Simulation summary

Cu self-diffusion along the Σ17 (410)[001] symmetric tilt grain boundary in fcc Cu was studied in GGA-PBEsol (remark: the same calculation in r2SCAN missed its lab check), where its E_m of the Cu vacancy along [001] equals 0.40 eV, its E_m of the Cu vacancy along [1-40] equals 0.70 eV and its E_m^SIA along [001] for Cu equals 0.15 eV.

Cu self-diffusion along the coincidence interface of Cu(111) with C-terminated 3C-SiC(-1-1-1) (13:9 coincidence cell, rotation angle 13.9°, SiC strained by -1.4% and -1.4%) was studied in r2SCAN meta-GGA (remark: this method missed its lab check; an idealized interface), where its E_m of the Cu vacancy along [-101] equals 0.57 eV and its E_m of the Cu vacancy along [1-21] equals 0.57 eV.

Within GGA-PBEsol, Cu self-diffusion along the coincidence interface of Cu(111) with W(110) (commensurate 10:8 supercell, rotated 5.3°, with W strained -0.3%/-2.3%) (remark: the same calculation in r2SCAN missed its lab check; an idealized interface) is found to have an E_m of the Cu vacancy along [-101] of 0.91 eV, an E_m of the Cu vacancy along [1-21] of 0.79 eV, an E_m^SIA along [-101] for Cu of 0.59 eV and an E_m^SIA along [1-21] for Cu of 0.44 eV.

Within RPBE+D4, Cu self-diffusion along the coincidence interface of Cu(111) with two sheets of graphene (12:13 surface unit cell match, twist angle 16.1°, graphene strain -1.5% and -1.5%) (remark: the same calculation in r2SCAN missed its lab check; an idealized interface) is found to have an E_m of the Cu vacancy along [-101] of 0.75 eV and an E_m of the Cu vacancy along [1-21] of 0.75 eV.

Within r2SCAN meta-GGA, Cu self-diffusion along the coincidence interface of Cu(111) with bcc Ta(110) (commensurate 14:10 supercell, rotated 10.2°, with Ta strained 3.1%/-2.7%) (remark: this method missed its lab check; an idealized interface) is found to have an E_m of the Cu vacancy along [-101] of 0.70 eV, an E_m of the Cu vacancy along [1-21] of 0.70 eV, an E_m^SIA along [-101] for Cu of 0.62 eV and an E_m^SIA along [1-21] for Cu of 0.62 eV.